1. F_O in a-InGaZnO<sub>4</sub> (cooling rate 270 K/ps), O site, original bond lengths 1.84 Å (Ga), 2.05 Å (Zn), 2.14 Å (In), 2.18 Å (Zn): HISS (remark: a learned potential made the glass; not checked against measurements; one site in one model) V_O filling energy per ½F<sub>2</sub> (charge 0 vacant, +1 occupied, ε<sub>F</sub> at the CBM, negative if energy is released) -4.46 eV, V_O filling energy per ½F<sub>2</sub> (charge +2 vacant, +1 occupied, ε<sub>F</sub> at the CBM, negative if energy is released) -6.18 eV
2. F_O in amorphous In-Ga oxide (In:Ga = 1:2), mean across sites: hybrid DFT (HSE06) (remark: a learned potential made the glass; not checked against measurements) V_O filling energy per ½F<sub>2</sub> (charge 0 vacant, +1 occupied, ε<sub>F</sub> at the CBM, negative if energy is released) -4.18 eV, V_O filling energy per ½F<sub>2</sub> (charge +2 vacant, +1 occupied, ε<sub>F</sub> at the CBM, negative if energy is released) -4.56 eV
3. N_O defect in a-In-Ga-Zn-O with a cation ratio of In:Ga:Zn = 4:2:3, O site with d(O–Ga) = 1.80 Å, d(O–Zn) = 1.89 Å, d(O–In) = 2.14 Å in the defect-free cell: HSE06 (relaxed in HSE06) (remark: a learned potential made the glass; not checked against measurements, and a related check on crystals missed; one site in one model) V_O filling energy per ½N<sub>2</sub> (charge 0 vacant, -1 occupied, ε<sub>F</sub> at the CBM, negative if energy is released) 0.36 eV
4. F_O defect in a-In-Ga-Zn-O with a cation ratio of In:Ga:Zn = 3:2:1, fourfold-coordinated O site, originally 1.89 Å from Ga, 1.94 Å from Zn, 2.18 and 2.49 Å from two In: HSE06 (relaxed in HSE06) (remark: a learned potential made the glass; not checked against measurements; one site in one model) V_O filling energy per ½F<sub>2</sub> (charge 0 vacant, +1 occupied, ε<sub>F</sub> at the CBM, negative if energy is released) -4.61 eV, V_O filling energy per ½F<sub>2</sub> (charge +2 vacant, +1 occupied, ε<sub>F</sub> at the CBM, negative if energy is released) -4.75 eV
5. N on O's site in amorphous In-Ga-Zn oxide (In:Ga:Zn = 1:3:2), at an O site originally bonded to Ga at 1.82 Å, Zn at 1.99 Å, Zn at 2.00 Å, Zn at 2.02 Å: DFT (r2SCAN) (remark: a learned potential made the glass; not checked against measurements, and a related check on crystals missed; one site in one model) V_O filling energy per ½N<sub>2</sub> (charge 0 vacant, -1 occupied, ε<sub>F</sub> at the CBM, negative if energy is released) 0.05 eV, V_O filling energy per ½N<sub>2</sub> (charge +2 vacant, -1 occupied, ε<sub>F</sub> at the CBM, negative if energy is released) 0.19 eV
6. N_O in amorphous In-Zn oxide (In:Zn = 2:1), O site, originally CN = 4 with r(Zn–O) = 2.07, 2.10 Å and r(In–O) = 2.17, 2.32 Å: DFT (r2SCAN) (remark: a learned potential made the glass; not checked against measurements, and a related check on crystals missed; one site in one model; in a larger cell the conduction band may take its electrons) V_O filling energy per ½N<sub>2</sub> (charge +2 vacant, -1 occupied, ε<sub>F</sub> at the CBM, negative if energy is released) 2.38 eV
7. O-site N dopant in a-Ga<sub>2</sub>O<sub>3</sub>, mean across sites: HISS (remark: a learned potential made the glass; not checked against measurements, and a related check on crystals missed) V_O filling energy per ½N<sub>2</sub> (charge 0 vacant, -1 occupied, ε<sub>F</sub> at the CBM, negative if energy is released) -1.39 eV, V_O filling energy per ½N<sub>2</sub> (charge +2 vacant, -1 occupied, ε<sub>F</sub> at the CBM, negative if energy is released) -3.77 eV
8. N_O in amorphous Ga-Zn oxide (Ga:Zn = 1:5), oxygen site, original nearest neighbors: Ga 1.82 Å, Zn 1.96 Å, Zn 2.02 Å, Zn 2.38 Å: HSE06 (relaxed in HSE06) (remark: a learned potential made the glass; not checked against measurements, and a related check on crystals missed; one site in one model) V_O filling energy per ½N<sub>2</sub> (charge 0 vacant, -1 occupied, ε<sub>F</sub> at the CBM, negative if energy is released) 0.07 eV, V_O filling energy per ½N<sub>2</sub> (charge +2 vacant, -1 occupied, ε<sub>F</sub> at the CBM, negative if energy is released) -1.47 eV
9. O-site N dopant in a-In<sub>2</sub>O<sub>3</sub>, on a fourfold-coordinated O site with In neighbors at 2.12, 2.12, 2.18 and 2.25 Å in the defect-free host: DD-PBE0 (remark: a learned potential made the glass; not checked against measurements, and a related check on crystals missed; one site in one model) V_O filling energy per ½N<sub>2</sub> (charge 0 vacant, -1 occupied, ε<sub>F</sub> at the CBM, negative if energy is released) 0.13 eV, V_O filling energy per ½N<sub>2</sub> (charge +2 vacant, -1 occupied, ε<sub>F</sub> at the CBM, negative if energy is released) 0.28 eV
10. F on O's site in amorphous In-Ga-Zn oxide (In:Ga:Zn = 2:1:3), at an O site originally bonded to Zn at 1.88 Å, Zn at 1.92 Å, In at 2.04 Å: HISS (remark: a learned potential made the glass; not checked against measurements; one site in one model) V_O filling energy per ½F<sub>2</sub> (charge 0 vacant, +1 occupied, ε<sub>F</sub> at the CBM, negative if energy is released) -4.30 eV, V_O filling energy per ½F<sub>2</sub> (charge +2 vacant, +1 occupied, ε<sub>F</sub> at the CBM, negative if energy is released) -5.00 eV
11. F on O's site in amorphous In-Zn oxide (In:Zn = 1:1), at an O site originally bonded to Zn at 1.87 Å, Zn at 1.95 Å, In at 2.03 Å: HSE06 (relaxed in HSE06) (remark: a learned potential made the glass; not checked against measurements; one site in one model) V_O filling energy per ½F<sub>2</sub> (charge +2 vacant, +1 occupied, ε<sub>F</sub> at the CBM, negative if energy is released) -4.06 eV
12. N_O in amorphous In-Ga oxide (In:Ga = 3:1), O site, originally CN = 4 with r(Ga–O) = 1.89, 1.98 Å and r(In–O) = 2.15, 2.45 Å: DFT (r2SCAN) (remark: a learned potential made the glass; not checked against measurements, and a related check on crystals missed; one site in one model) V_O filling energy per ½N<sub>2</sub> (charge 0 vacant, -1 occupied, ε<sub>F</sub> at the CBM, negative if energy is released) 0.13 eV, V_O filling energy per ½N<sub>2</sub> (charge +2 vacant, -1 occupied, ε<sub>F</sub> at the CBM, negative if energy is released) 2.01 eV
13. N_O in amorphous Ga-Zn oxide (Ga:Zn = 1:1), oxygen site, original nearest neighbors: Ga 1.91 Å, Zn 1.98 Å, Zn 2.00 Å, Zn 2.02 Å: DD-PBE0 (remark: a learned potential made the glass; not checked against measurements, and a related check on crystals missed; one site in one model) V_O filling energy per ½N<sub>2</sub> (charge 0 vacant, -1 occupied, ε<sub>F</sub> at the CBM, negative if energy is released) -0.91 eV, V_O filling energy per ½N<sub>2</sub> (charge +2 vacant, -1 occupied, ε<sub>F</sub> at the CBM, negative if energy is released) -1.20 eV
14. Cl_O defect in a-In-Ga-Zn-O with a cation ratio of In:Ga:Zn = 3:1:1, O site, originally CN = 4 with r(Zn–O) = 2.00, 2.06 Å and r(In–O) = 2.12, 2.21 Å: hybrid DFT (HSE06) (remark: a learned potential made the glass; not checked against measurements; one site in one model) V_O filling energy per ½Cl<sub>2</sub> (charge 0 vacant, +1 occupied, ε<sub>F</sub> at the CBM, negative if energy is released) -2.31 eV, V_O filling energy per ½Cl<sub>2</sub> (charge +2 vacant, +1 occupied, ε<sub>F</sub> at the CBM, negative if energy is released) -1.89 eV
15. N on O's site in amorphous In-Zn oxide (In:Zn = 1:3), at an O site originally bonded to Zn at 1.99 Å, Zn at 2.02 Å, In at 2.13 Å, In at 2.30 Å: HSE06 (relaxed in HSE06) (remark: a learned potential made the glass; not checked against measurements, and a related check on crystals missed; one site in one model) V_O filling energy per ½N<sub>2</sub> (charge 0 vacant, -1 occupied, ε<sub>F</sub> at the CBM, negative if energy is released) 0.33 eV, V_O filling energy per ½N<sub>2</sub> (charge +2 vacant, -1 occupied, ε<sub>F</sub> at the CBM, negative if energy is released) 0.57 eV
16. N_O in amorphous In-Ga oxide (In:Ga = 2:1), O site with Ga–O = 1.83 Å and In–O = 2.03, 2.11 Å before defect formation: DFT (r2SCAN) (remark: a learned potential made the glass; not checked against measurements, and a related check on crystals missed; one site in one model) V_O filling energy per ½N<sub>2</sub> (charge 0 vacant, -1 occupied, ε<sub>F</sub> at the CBM, negative if energy is released) 0.83 eV, V_O filling energy per ½N<sub>2</sub> (charge +2 vacant, -1 occupied, ε<sub>F</sub> at the CBM, negative if energy is released) 1.47 eV
17. Cl_O in amorphous In-Ga oxide (In:Ga = 1:1), O site with Ga–O = 1.83 Å and In–O = 2.11, 2.16 Å before defect formation: DFT (r2SCAN) (remark: a learned potential made the glass; not checked against measurements; one site in one model) V_O filling energy per ½Cl<sub>2</sub> (charge 0 vacant, +1 occupied, ε<sub>F</sub> at the CBM, negative if energy is released) -2.38 eV, V_O filling energy per ½Cl<sub>2</sub> (charge +2 vacant, +1 occupied, ε<sub>F</sub> at the CBM, negative if energy is released) -2.81 eV
18. F_O defect in a-In-Ga-Zn-O with a cation ratio of In:Ga:Zn = 5:1:6, nearest neighbors of the original O atom: In (2.03 Å), Zn (2.05 Å), In (2.09 Å), Zn (2.44 Å): HSE06 (relaxed in HSE06) (remark: a learned potential made the glass; not checked against measurements; one site in one model) V_O filling energy per ½F<sub>2</sub> (charge 0 vacant, +1 occupied, ε<sub>F</sub> at the CBM, negative if energy is released) -3.87 eV, V_O filling energy per ½F<sub>2</sub> (charge +2 vacant, +1 occupied, ε<sub>F</sub> at the CBM, negative if energy is released) -4.20 eV
19. F_O defect in a-In-Ga-Zn-O with a cation ratio of In:Ga:Zn = 3:1:2, O site with Ga–O = 1.90 Å and In–O = 2.04, 2.20 Å before defect formation: HSE06 (relaxed in HSE06) (remark: a learned potential made the glass; not checked against measurements; one site in one model) V_O filling energy per ½F<sub>2</sub> (charge 0 vacant, +1 occupied, ε<sub>F</sub> at the CBM, negative if energy is released) -4.47 eV, V_O filling energy per ½F<sub>2</sub> (charge +2 vacant, +1 occupied, ε<sub>F</sub> at the CBM, negative if energy is released) -4.04 eV
20. N on O's site in amorphous In-Ga-Zn oxide (In:Ga:Zn = 5:1:3), at an O site originally bonded to Zn at 1.91 Å, Zn at 1.98 Å, In at 2.16 Å, In at 2.23 Å: DFT (r2SCAN) (remark: a learned potential made the glass; not checked against measurements, and a related check on crystals missed; one site in one model) V_O filling energy per ½N<sub>2</sub> (charge 0 vacant, -1 occupied, ε<sub>F</sub> at the CBM, negative if energy is released) 0.02 eV, V_O filling energy per ½N<sub>2</sub> (charge +2 vacant, -1 occupied, ε<sub>F</sub> at the CBM, negative if energy is released) 1.16 eV
21. N_O defect in a-In-Ga-Zn-O with a cation ratio of In:Ga:Zn = 1:4:1, 3-fold O site, pre-defect bonds to Ga of 1.83/1.92/2.15 Å: hybrid DFT (HSE06) (remark: a learned potential made the glass; not checked against measurements, and a related check on crystals missed; one site in one model) V_O filling energy per ½N<sub>2</sub> (charge 0 vacant, -1 occupied, ε<sub>F</sub> at the CBM, negative if energy is released) -0.51 eV, V_O filling energy per ½N<sub>2</sub> (charge +2 vacant, -1 occupied, ε<sub>F</sub> at the CBM, negative if energy is released) -0.82 eV
22. N_O in amorphous In-Zn oxide (In:Zn = 1:2), on a fourfold-coordinated O site with Zn neighbors at 1.88, 1.92, 1.94 and 2.12 Å in the defect-free host: DD-PBE0 (remark: a learned potential made the glass; not checked against measurements, and a related check on crystals missed; one site in one model) V_O filling energy per ½N<sub>2</sub> (charge 0 vacant, -1 occupied, ε<sub>F</sub> at the CBM, negative if energy is released) 0.78 eV, V_O filling energy per ½N<sub>2</sub> (charge +2 vacant, -1 occupied, ε<sub>F</sub> at the CBM, negative if energy is released) 0.96 eV